Computed values

Q: What does HISS + one-dimensional multiphonon theory with HSE06 coupling give for a pair made of Sn replacing Hf and an O vacancy defect (Sn_{Hf}–Vac_{O}) in monoclinic hafnia (O site with 3 Hf ligands, mean bond length 2.08 Å, net spin moment 1 μB when the charge is +1 and 0 μB when it is 0) (remark: one charge is never the lowest (negative U); the host also self-traps holes; such values missed their lab check badly, and real capture can be far faster)?
A: The direct nonradiative multiphonon hole capture cross section at room temperature, initial charge state 0 is 3.2e-23 cm².